Computed values

With TASK on r2SCAN geometries, we obtain for V-doped 4H-SiC (P6₃mc, 1.3×10²¹ cm⁻³, 2.78% of C sites substituted) (neutral periodic dopants at a hexagonal site (4 Si neighbours), undoped r2SCAN lattice, m site symmetry, no spin-orbit) (remark: not checked against measurements; another form is close in energy, and other methods may prefer it) a calculated mean energy of the lowest minority-spin V d level in the gap (above the valence band edge) of 0.78 eV, a calculated bottom of the lowest minority-spin V d level in the gap (above the valence band edge) of 0.62 eV, a calculated top of the lowest minority-spin V d level in the gap (above the valence band edge) of 0.950 eV, a filling of the lowest minority-spin V d level in the gap of 100 % and a share on V of the lowest minority-spin V d level in the gap of 44 %.